Computed values

| formula | symmetry | case | functional | result |
|---|---|---|---|---|
| SnSiO4 | P-421m | neutral silicon vacancy, pure-element reservoirs, 24-atom supercell | DFT-PBEsol | E_f 13.91 eV |
| MoOS | P4/nmm | - | DFT (LDA) | formation energy from the elements -1.12 eV per atom |